## trigonal Pt₂Pd₃Ge₂Si₃ (P3m1)
PET-OMat-S (machine-learned potential) results
atomic volume: 17 Å³/atom

## beta-Sn₃N₄
HSE06+D3(BJ) results
calculated bandgap: 1.4 eV
observed: Sn3N4 (γ, spinel, Fd-3m): band gap 1.55 eV

## tetragonal Pb₂TaSnO₆ (P4/mmm)
LDA results
density of electronic states g(E) within roughly 0.2 eV on either side of the Fermi level: 0.353 states/eV per atom

## Pb3GeSSe2Te, sheet
r2SCAN results
remark: doubtful
ionization potential: 4.7 eV

## Hg2PH (R3m), on the lattice of Hg2PF
PBEsol results
density of electronic states g(E) within roughly 0.2 eV on either side of the Fermi level: 0.369 states/eV per atom
⟨vF⟩: 4.673 10⁵ m/s

## tetragonal Sr₂TiFeO₆ (P4/mmm)
HSE06 results
calculated bandgap: 0.0 eV

## trigonal CuHfN₂ (P3m1)
PBE results
a: 3.252 Å
lattice constant c: 5.201 Å
crystal density: 9.414 g/cm³
⟨dNN⟩: 2.026 Å
shortest Cu–neighbor distance in the first coordination shell: 1.938 Å
maximum distance from Cu to its first-shell neighbors: 2.106 Å

## alpha-quartz SiO₂, uniaxially strained by +2% along [0001]
WC results
strain-induced change in total energy: 1.245 meV atom⁻¹
uniaxial stress σ (positive in tension): 1.783 GPa